DFT results

| Crystal | Space group | Case | Theory | Remark | Q (V_Pd mechanism, equilibrium, Pd-rich, from the most stable site) [eV] | Equilibrium Ea for Pd-vacancy-assisted diffusion from the ground-state site, Si-rich [eV] |
|---|---|---|---|---|---|---|
| hexagonal Pd₂Si | P6̄2m | dissolved Nb, rich limits set by the pure elements or spontaneous vacancies, ignoring other compounds | PBEsol on r2SCAN geometries | the same calculation in r2SCAN missed its lab check | 4.45 | 2.32 |